Computed values

harmonic transition-state theory on RPBE//rev-vdW-DF2 gives surface dissociation of adsorbed N2 to 2 adsorbed N atoms on the aluminum-terminated (110) facet of Al3Ti a log10 of the reverse rate coefficient in s⁻¹ per surface site at 300 °C, for unit coverages of the reacting species of -5.2 and a log10 of the probability of reaction per surface impingement from the gas at 300 °C of -7.6.

ωB97M-V//ωB97X-D3(BJ) predicts that gaseous Mg(NH2)2 (name: diamidomagnesium) has an E(cation, optimized) − E(cation, neutral geometry) of -0.22 eV.

r2SCAN+rVV10 gives the reaction SiCl2(g) → SiCl2* (addition to dangling bonds; one Si atom bonds to the bare site) at a bare Si atom at a step's edge on stepped 4H-SiC(000-1) surface with bilayer steps, H-terminated except at the reaction site (a neighbouring Si bears H, 2.62 nm² cell) (remark: this method missed its lab check on barriers; no saddle was found) an E_a (relative to the path's starting point) of 0.00 eV.

DD-PBE0 on HSE06 geometries gives a pair made of an O vacancy defect and an O vacancy defect in polar orthorhombic HfO2 (Pca21) (charge -1, spin 1/2, on the O site with 4 Hf at a mean 2.18 Å and the O site with 4 Hf at a mean 2.18 Å, about C1 symmetry, nucleus: Hf with 6 O at 2.09 to 2.33 Å, 3.39 Å from the atom with the most spin) (remark: this charge is never the stable one; the electron may be partly the host's own) an atomic spin population (Voronoi partitioning) of 0.087 electrons.

r2SCAN gives an O atom (bonded to 2 In, 1 Ga and 1 Zn; 2.79 Å from the defect) at interstitial H (charge -1; as a hydroxyl; nearest metals Zn at 2.3 Å, Ga at 2.4 Å, Zn at 2.7 Å, In at 2.8 Å and Ga at 2.8 Å) in non-crystalline In–Ga–Zn oxide with [In]:[Ga]:[Zn] = 3:1:2 (remark: not checked against measurements; a learned potential made the glass; it may ionize in a larger cell; metals trap two of the electrons, and in HSE06 such forms are almost never as stable as charge +1; includes a lasting rearrangement of the glass; without the cell's charged background, about 0.2 eV higher per unit of positive charge; with the core hole its sign may differ) an initial-state O 1s core-level shift (CLS) from the mean O binding energy in the defect-free film of 0.65 eV and a ΔE_B(O 1s, initial state) with respect to the same site in the defect-free cell of 0.09 eV.

PBEsol (partly with r2SCAN force constants) + T-matrix and Boltzmann transport predicts that Rh on In's site in bixbyite In2O3 (Ia-3) (S6-symmetric In site, neutral) (remark: the same calculation in r2SCAN missed its lab check) has a defect concentration n_d that lowers κ_L by 10% at 300 K of 3e+20 per cm³.

HSE06 predicts that a pair made of substitutional B on the Ga site and a Ga vacancy defect in wurtzite GaN (net spin 2 μB at charge -1 and 1 μB at charge -2) (remark: such values missed their lab check) has a relaxation energy in charge state -1, from the equilibrium geometry of charge state -2 of 0.54 eV, a mean number of phonons emitted (Huang–Rhys factor) on relaxing in charge state -1 from the charge -2 geometry of 13, an energy of the effective phonon mode at charge -1, 1D configuration coordinate for the -1/-2 transition of 36 meV, a relaxation energy in charge state -2, from the equilibrium geometry of charge state -1 of 0.61 eV, a mean number of phonons emitted (Huang–Rhys factor) on relaxing in charge state -2 from the charge -1 geometry of 14 and an energy of the effective phonon mode at charge -2, 1D configuration coordinate for the -1/-2 transition of 39 meV.

PBEsol ΔSCF on r2SCAN+rVV10 geometries predicts that a Cl atom (bonded to Mo; one of 2 alike) of intact adsorbed MoOCl4 on Ru(0001)-(2×2) with 0.25 ML of O in hcp sites (coverage 0.99 per nm²) (remark: not checked against measurements; at best metastable, as a reacted form is lower) has a ΔBE(Cl 2p3/2) vs. Cl bonded to Mo in MoOCl4(g) (adsorbate-free surface work function Φ added) of -2.88 eV.

scalar-relativistic Hartree-Fock gives an isolated system of one neutral potassium atom and one neutral lead atom (lowest electronic state found, spin-unrestricted) (remark: unlike r2SCAN's) a 2M_S at R = 0.45 Å of 3 and a 2M_S at R = 2 Å of 3.

LAK on r2SCAN geometries gives an In atom (bonded to 5 O and 1 H; to 6 O without the defect; 2.16 Å from the defect) at an O vacancy holding one H (charge -1; as H on metal; the missing O was bonded to 4 In; nearest metals In at 1.9 Å, In at 2.2 Å, In at 2.3 Å, In at 2.7 Å and Zn at 2.9 Å) in amorphous In-Zn-O with In:Zn = 1:2 (remark: such values missed their lab check, which had only other elements; a learned potential made the glass; it may ionize in a larger cell; metals trap two of the electrons, and in HSE06 such forms are almost never as stable as charge +1) a ¹¹⁵In quadrupolar coupling constant C_Q of 216 MHz.

r2SCAN predicts that EuGe2-type CaSi2 (r2SCAN structure) has a product of bulk resistivity and electron mean free path for current along a, with constant mean free path of 33.0 ×10⁻¹⁶ Ω m², a ρλ along the c axis at constant λ of 60.4 ×10⁻¹⁶ Ω m² and a ρλ product (constant mean free path, from the direction-averaged conductivity) of 38.9 ×10⁻¹⁶ Ω m².

B3LYP-D4/C-PCM gives the aqueous cleavage of the Si-O bond of SiF3-OSiF3 (a cluster model of SiO2) by HF2⁻ (3 further explicit waters, etchant at 1 mol/L, associative path) (remark: this method missed its lab check; rough, as its top isn't a saddle; a lower path may exist) a Gibbs free energy increase at 25 °C between the two points that define the ωB97M-V barrier of 47.0 kJ/mol.

a collision-limit estimate on r2SCAN-D4//PBE0-D3(BJ) gives the gas-phase reaction Hf(SiMe3)Cl3 → HfCl3 + SiMe3 (remark: not checked against measurements) an upper limit of log10 k∞ (k∞ in s⁻¹) at 200 °C of -7.2, an upper limit of log10 k∞ (k∞ in s⁻¹) at 300 °C of -2.6 and an upper limit of log10 k∞ (k∞ in s⁻¹) at 400 °C of 0.6.

r2SCAN+rVV10 gives Rh3/Ag(111) (lowest flat-lying form) a minimum intra-cluster Rh-Rh bond length of 2.48 Å, a shortest bond length to surface Ag of 2.63 Å, a Bader net charge on the supported cluster (positive = electron-deficient) of -0.20 e, a total Hirshfeld spin moment of the cluster of 3.3 Bohr magnetons and a binding energy of the cluster to the surface, relative to the free cluster in the same frozen geometry (positive if bound) of 5.74 eV.

LAK gives an O vacancy in a stack of monoclinic HfO2(010) between TiN(001) electrodes with 3.7 more O per nm² (9.6 Å from the electrode's outer plane at interface 2, in the monoclinic HfO2, at a site bonded to 4 Hf, 9.4×10¹³ per cm²) (remark: one site in one model; another charge is nearly as low) a defect charge state q at the Fermi level of the electrode of 0.00 e and a defect-induced gain in Bader electrons of the electrode of -0.01.

HSE06-D3//r2SCAN+rVV10 predicts that N2-adsorbed α-quartz SiO2 (0001) surface, 9.7 geminal silanol groups/nm² (coverage 0.70 per nm², intact) (remark: the same calculation in r2SCAN+rVV10 missed its lab check) has an adsorption energy (negative if bound) of -0.13 eV.

r2SCAN predicts that wurtzite-structure AlN containing 8.33 at.% indium and 8.33 at.% lanthanum relative to total cations (stress-free, one quasi-random Al40In4La4N48 cell) has an ε_11^S (static, ⊥ c) of 9.86 and a static dielectric constant parallel to c at constant strain, ε_∥^S of 11.51.

r2SCAN predicts that Nb3AsTe3 (P63/m) (r2SCAN structure) has a product of bulk resistivity and electron mean free path for current along a, with constant mean free path of 81.9 ×10⁻¹⁶ Ω m², a ρλ along the c axis at constant λ of 29.6 ×10⁻¹⁶ Ω m² and a ρλ product (constant mean free path, from the direction-averaged conductivity) of 51.5 ×10⁻¹⁶ Ω m².

r2SCAN predicts that C at the Σ11 (332)[1-10] symmetric tilt grain boundary in fcc Cu (one solute atom per 1.20 nm²) (remark: only its sign was checked against measurements) has a free-surface minus interface segregation energy per solute atom (Rice-Wang, negative = embrittling), with the most stable site on either fracture surface of 0.33 eV and a change in ideal work of separation per area, solute in its most stable free-surface site on either side of 0.04 J/m².

r2SCAN predicts that an In atom (neighbours O at 2.06, 2.15, 2.15, 2.38 and 2.40 Å; nearest metal Ga at 3.01 Å; 1.93 Å from the defect) with the most spin in its sphere at an O vacancy (charge +1; the missing O was bonded to 2 In and 1 Ga; nearest metals Ga at 1.3 Å, In at 1.9 Å, In at 2.7 Å, Ga at 3.3 Å and Zn at 3.6 Å) in a-InGaZnO4 at a low density of 5.53 g/cm³ (remark: not checked against measurements; a learned potential made the glass; this method's Ga and In couplings were 30 to 70% too small in two measured radicals; the isotropic part lacks core polarization; this form is never the stable one in HSE06) has a ¹¹⁵In Fermi contact hyperfine coupling of 1817 MHz, a principal hyperfine parameter A_ii of ¹¹⁵In (smallest in magnitude) of 1748 MHz, a ¹¹⁵In hyperfine coupling tensor principal component (intermediate in magnitude) of 1752 MHz and a ¹¹⁵In A-tensor principal value (largest by absolute value) of 1952 MHz.

r2SCAN + Boltzmann transport with a constant relaxation time predicts that CrP2 (C2/m) (r2SCAN structure, axes b < c < a) (remark: this method missed its lab check on Hall coefficients for a constant mean free path; a component's sign depends on the scattering that is assumed; so anisotropic that a polycrystal's value can lie far from the mean) has an ordinary ⟨R_H⟩ (295 K, B → 0, orientation average) of -6.29 ×10⁻¹⁰ m³/C.

PBEsol on r2SCAN geometries predicts that slip on (110) with slip vector [001] in CuAl2 (I4/mcm) (between atomic planes 1.35 Å apart) (remark: not checked against measurements) has an unstable stacking fault energy γ_usf with relaxation only normal to the slip plane of 755 mJ/m².

optB88-vdW//rev-vdW-DF2 gives the reaction SiHCH3* → CH3* + SiH* on Si-terminated NbSi2(10-12) (remark: the same calculation in rev-vdW-DF2 missed its lab check) a forward barrier E_a,fwd, referenced to the adsorbed reactant of 1.13 eV.

DD-RSH-CAM predicts that substitutional Mg on the Zn site in wurtzite ZnO has a r_min(Mg–O), charge state q = +2 of 1.88 Å, a Δr(Mg) from the lattice site, q = +2 of 0.49 Å, a r_min(Mg–O), charge state q = 0 of 1.95 Å and a Δr(Mg) from the lattice site, q = 0 of 0.01 Å.

ωB97M-V//ωB97X-D3(BJ) predicts that the gas-phase dissociation TiCpF2⁺ → TiCpF + F⁺ (remark: not checked against measurements) has a 0 K dissociation energy of 15.70 eV.

r2SCAN predicts that interstitial N in wurtzite AlN (P63mc) (in its lowest form at each charge) (remark: not checked against measurements) has a ΔV_rel (q = +1, E_F = E_V) of 11.8 Å3, a defect relaxation volume in charge state +1 at E_F = E_CBM of 18.6 Å3, a ∂E^f/∂ε_biax, (001) plane, tensile ε > 0, q = +1, E_F = VBM of -143 meV/%, a rate of change of the formation energy with uniaxial-stress tensile strain along [100], q = +1, Fermi energy at the valence band edge, lowest value over orientations of -73 meV/% and a max. dE_f/dε over orientations (uniaxial stress ∥ [100], tensile ε > 0, q = +1, E_F = E_VBM) of -6 meV/%.

r2SCAN with semicore states gives an O atom (bonded to 2 In and 1 Ga at 1.93 to 2.19 Å) in amorphous In-Ga-Zn oxide (In:Ga:Zn = 2:1:3) (defect-free, quenched sample 2) (remark: such values missed their lab check; a learned potential made the glass) an oxygen-17 quadrupolar coupling C_Q of 3.36 MHz.

ωB97M-V/SMD//B3LYP-D4 predicts that Ge–O bond cleavage in GeCl(OH)2-OGeH3 (a cluster model of GeO2) by OH⁻ in aqueous solution (3 further explicit waters, etchant at 1 mol/L, associative path) (remark: this method missed its lab check) has an overall free-energy barrier ΔG‡ (25 °C, largest climb from the reactants or any earlier minimum) of 60.6 kJ/mol and a base-10 logarithm of the per-bond Eyring rate in s⁻¹ at 25 °C and an etchant concentration of 1 mol L⁻¹ of 2.2.

ωB97X-D3(BJ) gives gaseous RuH(O)3(SiH3O) (remark: a species has a lower, rearranged form) an electric dipole moment of 0.73 D.

r2SCAN gives zirconium-doped tetragonal-phase HfO2 (P42/nmc), doping level 25% of cation sites (stress-free, one quasi-random Hf24Zr8O64 cell) (remark: the same calculation in r2SCAN+rVV10 missed its lab check; functionals disagree widely) a one third of the trace of the static dielectric tensor at fixed strain of 96.0, a lowest eigenvalue of the clamped static dielectric tensor of 17.1, a middle principal static relative permittivity at fixed strain of 130.4 and a largest principal static dielectric constant at fixed strain of 140.6.

HSE06-D3(BJ)//r2SCAN+rVV10 with a CCSD(T) cluster correction gives the reaction SiHCl* → Si* + HCl(g) (elimination from an adsorbed fragment; the group's Cl leaves with one of its own H atoms) bridging the two atoms of one dimer (Ge and Ge) on Si(001)-(2×1) with first-layer atoms of Ge and all other surface sites capped by H (2.36 nm² cell) (remark: not checked against measurements) an E_a of 2.79 eV and a ΔE‡_rev (adsorbed products) of 0.68 eV.

BEEF-vdW on rescaled rev-vdW-DF2 geometries gives Sb-doped Rh(100) (one substitutional dopant, site 1.8 Å below the surface) (remark: the same calculation in rev-vdW-DF2 missed its lab check on pure metals) an energy change on replacing one rhodium atom with antimony drawn from gaseous SbH3 less 3/2 H2, the removed atom going to solid rhodium of -1.94 eV and an E_segr from a like site at 3.7 Å depth to this site (negative if exothermic) of -0.18 eV.